DFT results

1. clean Ru(0001) vs. SiOCH modelled as methylated a-SiO2 with 2.8 Si-CH3/nm² and 1.4 OH/nm², initial uptake of bis(ethylcyclopentadienyl)ruthenium after the inhibitor chlorotrimethylsilane (100 Pa; a full layer wherever it stays), gas-phase precursor at a pressure of 10 Pa: transition-state theory on rev-vdW-DF2//r2SCAN+rVV10 (no better than guessing on published processes) (remark: this method missed its lab check on sticking probabilities; first steps on ideal surfaces, not a film's selectivity; one patch of a glass that a learned potential made; the slab may have a lower form; this approach missed its lab check on selectivity; uptake on Ru(0001) may be too high; uptake on SiOCH may be too high) log10(R_Ru(0001)/R_SiOCH) for uptake at 250 °C 17.8, log10(R_Ru(0001)/R_SiOCH) for uptake at 350 °C 15.0